crystal, system, theory, remark, result
surface reaction HI_ad → H_ad + I_ad on Mo(110) in the presence of 10.7 preadsorbed O per nm², lateral cell area: 1.12 nm², RPBE//rev-vdW-DF2, the layer has a lower arrangement that the search missed; any barrier to entering the layer is left out; the saddle is mainly another motion than the bond's breaking, TS energy vs. gas-phase reactant 0.20 eV
*CH₃CH₂CH₃ → *CH₃CH₂CH₂ + *H on the Al/Ni-terminated NiAl(110) facet, -, RPBE//rev-vdW-DF2, -, TS energy vs. gas-phase reactant 1.83 eV
reaction Ru(C2H5)Cp(CO)2* → RuCp(CO)2* + C2H5* on Ru(0001) precovered with 10.1 O per nm², lateral cell area: 1.59 nm², optB88-vdW//rev-vdW-DF2, the same calculation in rev-vdW-DF2 missed its lab check on clean surfaces' barriers; any barrier to entering the layer is left out, TS energy vs. gas-phase reactant -0.54 eV
BH₃(ads) → BH₂(ads) + H(ads) on Rh(111) at a B precoverage of 23.8 nm⁻², lateral cell area: 1.01 nm², rev-vdW-DF2, "this method missed its lab check on clean surfaces' barriers; the layer has a lower arrangement that the search missed; the surface itself rearranges; counts from the reactant's rearranged layer; the top may be too high, as its layer is in a higher form than the reactant's", "TS energy vs. gas-phase reactant -1.87 eV; coverage-induced shift of the transition-state energy from its clean-surface value, both relative to the gas phase 0.72 eV"
"Me-amd* + SiI₃* formation from SiI₃N(C(CH₃)(NCH₃))(CH₃)* on (111)-oriented, Si-terminated NiSi₂", "Me-amd: N,N'-dimethylacetamidinate", optB88-vdW//rev-vdW-DF2, "the same calculation in rev-vdW-DF2 missed its lab check; only an estimate, as no saddle converged; the top lies below the separated reactants or products", TS energy vs. gas-phase reactant -0.89 eV
elementary reaction SiH₄* → SiH₃* + H* on the Si-terminated (111) surface of C54-phase TiSi₂ at a preadsorbed Br coverage of 8.8 nm⁻², lateral cell area: 1.36 nm², rev-vdW-DF2, "this method missed its lab check on clean surfaces' barriers; the layer has a lower arrangement that the search missed; the barrier may be too high, as the path starts above the reactants' lowest state; the surface itself rearranges; counts from the reactant's rearranged layer; the top may be too high, as its layer is in a higher form than the reactant's; the search may have missed a lower arrangement of the layer; may include a further rebuilding of the surface; the layer is metastable", TS energy vs. gas-phase reactant 1.00 eV
"on Co(0001), the step SiH₃OC(CH₃)(CHC(CH₃)(O))(a) → acac(a) + SiH₃(a)", acac: acetylacetonate, optB88-vdW//rev-vdW-DF2, "the same calculation in rev-vdW-DF2 missed its lab check; the path may rise further; it probably has a faster way to split; only an estimate, as no saddle converged; further bonds break past the saddle", TS energy vs. gas-phase reactant -0.92 eV
"MoF₆* dissociation to MoF₅* + F* over F-precovered (9.7 nm⁻²), Si-terminated tetragonal MoSi₂(112)", lateral cell area: 1.24 nm², RPBE//rev-vdW-DF2, "the barrier may be too high, as the path starts above the reactants' lowest state; the surface itself rearranges; the layer rearranges into a higher form than its reference, and a lower one may exist; may include a further rebuilding of the surface; any barrier to entering the layer is left out; the top lies below the separated reactants or products", TS energy vs. gas-phase reactant 0.44 eV
surface decomposition of C₂H₆* to C₂H₅* + H* on the Si termination of tetragonal-phase WSi₂(112), -, RPBE//rev-vdW-DF2, -, TS energy vs. gas-phase reactant 1.60 eV
reaction Cu(acac)2* → Cu(CH3C(O)CHC(CH2)O)(acac)* + H* on Al-terminated θ-CuAl2(001), acac: acetylacetonate, r²SCAN+rVV10//rev-vdW-DF2, the same calculation in rev-vdW-DF2 missed its lab check; it probably has a faster way to split, TS energy vs. gas-phase reactant -3.36 eV